At the DFT-HSE06 level, YScIr (P$\bar{6}$2m) shows a calculated band gap of 0.00 eV.
According to DFT-HSE06, the (110) face of Sc$_4$RhGa$_3$ (P4/mmm) (4.7 Å thin film) has a calculated band gap of 0.00 eV.